DFT results

Within r2SCAN+rVV10 with HSE06 band edges, Va_As in monoclinic ZnInGeAs3 in No. 8 (site 2a at 0.51 0 0.23, in the growth that favours it most) (remark: further charges may be stable) is found to have a formation energy (EF = Eg/2) of 2.06 eV.
The (100) surface of DyFe4Al8 in I4/mmm (ending in DyAl4 over Al) was studied in r2SCAN, where its WF equals 4.24 eV.
Within r2SCAN with HSE06 band edges, N_O in K2NiF4-type Sr2SnO4 in No. 139 (site 4c at 0 0.5 0) (remark: further charges may be stable) is found to have an unpaired electron count at charge +3 of 2, an unpaired electron count at charge +2 of 1, an unpaired electron count at charge 0 of 1 and an unpaired electron count at charge -1 of 0.00.
the (1 1 1) cubic Laves phase HfCr2 surface (terminated by Hf over Cr) was studied in r2SCAN, where its WF equals 3.98 eV.
Zn_Ga in inverse spinel MgGa2O4 in No. 74 (site 4e at 0 0.25 0.63) was studied in HSE06 (remark: further charges may be stable), where its E(0/-1) - E_VBM equals 0.86 eV and its E_CBM - E(0/-1) equals 3.69 eV.
N_O in rhombohedral Ba7Zr(BO3)6 in No. 148 (site 18f at 0.04 0.15 0.38, in the growth that favours it most) was studied in r2SCAN with HSE06 band edges, where its formation energy (EF = Eg/2) equals 1.58 eV.
Within r2SCAN+rVV10, the (0 0 1) monoclinic thallium telluride Tl2Te3 surface in No. 15 (terminated by Te over Te and Tl, from the bulk band edges) is found to have a VBM depth below vacuum of 5.00 eV.
Within r2SCAN+rVV10, the (0 1 0) triclinic C2H6K3O8P surface in No. 2 (terminated by half a layer of K over H, from the bulk band edges) is found to have a VBM depth below vacuum of 4.75 eV.
the (1 0 1) chalcopyrite-ordered InGaAs2 surface (terminated by half a layer of As over Ga, from the bulk band edges) was studied in HSE06, where its conduction band minimum below the vacuum level equals 4.03 eV.
Within r2SCAN+rVV10, the (10-11) rhombohedral Ba2NCl surface in No. 166 (terminated by half a layer of Cl over Ba) is found to have a vertical relaxation of surface chlorine (negative towards the centre of the slab) of -0.03 Å.
the (1 0 0) orthorhombic Te2SeO7 surface in No. 31 (terminated by O (out of TeO) over Te (out of TeO), O, SeO3, O, TeO, TeO and O) was studied in r2SCAN+rVV10, where its calculated electronic band gap of the surface equals 3.34 eV.
Te on Al's site in BaAl2Te4 in P4/nbm (site 2d at 0.75 0.25 0.5) was studied in HSE06, where its E(-1/-2) - E_VBM equals 2.17 eV, its E_CBM - E(-1/-2) equals 0.09 eV, its E(-2/-3) - E_VBM equals 2.23 eV and its E_CBM - E(-2/-3) equals 0.02 eV.